VMoF₆ (space group R3̄) / r²SCAN+U / percent change of axes for 1 percent of volume (a): 0.54 / percent change of axes for 1 percent of volume (c): -0.07
AuSbTe (space group C2/c) / r²SCAN+rVV10 / energy above hull: 0.0 meV/atom / cohesive energy: 3.16 eV/atom / density: 9.09 g/cm³ / formation energy with spin-orbit coupling: -0.115 eV/atom
MgZnSeS (space group R3m), n-type conduction / r²SCAN + SOC / highest power factor over relaxation time (300 K): 1.7 ×10¹⁰ W/(m K² s) / highest power factor over relaxation time (600 K): 4.8 ×10¹⁰ W/(m K² s) / highest power factor over relaxation time (900 K): 8.6 ×10¹⁰ W/(m K² s)
Cu₄MnSi₂S₇ (space group C2) / r²SCAN and PBEsol+U (remark: signs depend on the cell's orientation) / piezoelectric strain coefficient (d14): -2.9 pC/N / piezoelectric strain coefficient (d16): 2.1 pC/N / piezoelectric strain coefficient (d21): 1.1 pC/N / piezoelectric strain coefficient (d22): -0.5 pC/N / piezoelectric strain coefficient (d23): -0.5 pC/N / piezoelectric strain coefficient (d25): -2.1 pC/N
Pd₂P₂O₇ (palladium pyrophosphate) (space group C2/c), T = 300 K / r²SCAN / lattice thermal conductivity: 7.1 W/(m K) / isotopically pure lattice thermal conductivity: 7.1 W/(m K) / lattice thermal conductivity in 100 nm grains: 4.2 W/(m K) / lattice thermal diffusivity: 3.3 mm²/s / isochoric heat capacity: 2.14 MJ/(m³ K) / heat capacity weighted anharmonic linewidth percent of frequency: 1.4
CaAgSeF (space group P4/nmm) / r²SCAN / strongest infrared line: 237 cm-1 / strongest infrared line's intensity: 489 km/mol / total infrared intensity: 1332 km/mol / highest polar longitudinal frequency: 412 cm-1
YMnTeO₆ (space group C2/c), T = 600 K / r²SCAN+U / cubic forces at classical thermal displacements percent of harmonic: 19 / four phonon percent of heat carrying phonons scattering: 6 / tunnelling percent of conductivity: 14
Sr₂ZnP₂ (space group Ibam) / r²SCAN+rVV10 and r²SCAN / mean longitudinal polar phonon: 34 meV